Within r²SCAN+rVV10, BaInSb (Pnma) is found to have a shear elastic modulus of 19 GPa and a Young's modulus of elasticity of 47 GPa.
Within r²SCAN+rVV10, a C3 K4 N6 Sr1(100) slab (Im-3m) is found to have an ionisation energy of 2.12 eV.
Within GGA-PBEsol, Pb5Zr2Ti3O15 (Pmm2) is found to have a mean atomic volume of 13.4 Å³/atom.
Within derived from DFT (r²SCAN), Ag2 B2 Se3 Te1 (C2) is found to have a r²SCAN bandgap before the G₀W₀ correction of 1.74 eV.
Fe11 O24 Ti5 (P1) was studied in r²SCAN+U, where its D_calc equals 4.93 g/cc and its decomposition energy (negative if stable) equals 18 meV per atom.
Be1 Te2 Zn1 (P-4m2) was studied in GW (G₀W₀@HSE06), where its computed band gap equals 3.14 eV.
a Ba4 Ga1 O8 Sb1(010) slab (Cmmm) was studied in r²SCAN, where its surface energy per unit area equals 0.48 J/m2.
Within r²SCAN+rVV10, Pt1 Te2 (P-3m1) is found to have a D_calc of 9.97 g/cc, a decomposition energy (negative if stable) of -80 meV per atom, a cohesive energy of 4.14 eV/atom and an electronic DOS g(EF) of 0.40 per eV per atom. As measured, it has a density of 9.8 g/cm³ (CdI2 type, single crystal, slightly Pt-deficient, trace S, hydrostatic weighing).
Within r²SCAN, a C1 N3 Zr4(01-15) slab (R-3m) is found to have a surface energy per unit area of 1.95 J/m2.
Ag2 Mg1 Se4 Sn1 (P-42m) was studied in r²SCAN, where its incompressibility equals 49 GPa.
Within r²SCAN, a Hf1 Mg1 O3(11-20) slab (R3c) is found to have an ionisation energy of 6.81 eV.
Within r²SCAN, Al1 Hf1 Mn1 (Imma) is found to have a D_calc of 8.66 g/cc, a decomposition energy (negative if stable) of 1 meV per atom, a cohesive energy of 4.81 eV/atom and an electronic DOS g(EF) of 0.72 per eV per atom.